Calculated properties

formula & system & theory & remark & core-level Si 2p binding energy (from the valence band maximum of 4H-SiC, calibrated to one measured line) [eV] \\
\hline
SiO2 on 4H-SiC(11-20) & mean line of the regular Si atoms inside the 4H-SiC in a stack & PBEsol ΔSCF on HSE06 geometries & one small model of the interface & 99.81 \\